Computed values

r²SCAN predicts that interstitial Br in RuAl (Pm-3m) (most stable site, Br next to 2 Al and 4 Ru, host Al displaced off the lattice sites) has a nearest Br–Al separation of 2.20 angstrom, a nearest Br–Ru separation of 2.32 angstrom and an off-center displacement of Br from the vacancy at the nearest ideal Al site of 1.49 angstrom.